Task: estimate the HSE06@PBE result for an ultrathin sheet of Hf3 Se8 Zr1 (P3̄m1, trigonal) (number of layers: 1).
Answer: calculated lowest direct bandgap 1.259 eV

Q: What does DFT (PBE) give for the NiAs-type LaI(112̄0) surface (6.0 Å thick)?
A: The N(E) within ~0.2 eV of EF is 1.315 states/eV per atom.

Task: estimate the DFT (PBEsol) result for a neutral vacancy on the oxygen sublattice (site 1 of 4) in Mo1 O12 Re3 (P4/mmm, tetragonal) (32-atom supercell, elemental reference states) (remark: doubtful).
Answer: energy of formation 4.0 eV

Q: What does DFT (r2SCAN) give for the C1 Ge1 Si1 Sn1(112̄0) surface (R3m, rhombohedral) (7.4 Å thick) (remark: doubtful: it includes the strain energy of another functional's geometry)?
A: The specific surface energy is 1.2 J/m2.

Q: What does DFT (PBEsol) give for titanium-site vanadium (site 1 of 2) in Mn1 Ni1 O6 Ti2 (R3, rhombohedral) (on 1 of 8 sublattice sites) (remark: not the ground state)?
A: The net magnetic moment of the simulation cell (spin only) is 27 μ_B and the maximum local spin moment is 4.219 μ_B.

Task: estimate the DFT (PBEsol) result for the Mo1 Ta6(001) surface (C2/m, monoclinic) (7.2 Å thick).
Answer: N(E) within ~0.2 eV of EF 1.062 states/eV per atom

Q: What does DFT (PBE) give for the (001) surface of KFeSe2 (C2/c) (10.4 Å film) (remark: not the ground state)?
A: The average nearest-neighbour interatomic distance is 2.553 Å, the film thickness measured between the outermost atomic centers is 9.500 Å and the minimum nearest-neighbour distance is 2.205 Å.

Q: What does hybrid DFT (HSE06) give for Ag1 Ba1 Ge1 Li1 Se4 (I4̄, tetragonal) (remark: doubtful: it includes the strain energy of another functional's geometry)?
A: The BaAg₂GeSe₄–BaLi₂GeSe₄ mixing energy (I222 endmembers as reference) is -2.022 meV atom⁻¹.

Task: estimate the SevenNet-l3i5 (machine-learned potential) result for O4 Ti1 V1 (P4̄2₁m, tetragonal).
Answer: bulk modulus K 219 GPa

Q: What does DFT (PBEsol) give for Ga2 Nb1 V5 (P4̄m2, tetragonal)?
A: The N(E) within ~0.4 eV of EF is 1.384 states/eV per atom.

Q: What does LAK give for Ge1 La2 Ni4 Si3 (Amm2, orthorhombic)?
A: The N(E) within ~0.4 eV of EF is 0.677 states/eV per atom.

Q: What does DFT-LDA give for Nb2Mo3W (P3m1)?
A: The N(E) within ~0.4 eV of EF is 0.546 states/eV per atom and the NbMo₂–NbW₂ mixing energy (P3̄m1 endmembers as reference) is 0.355 meV atom⁻¹.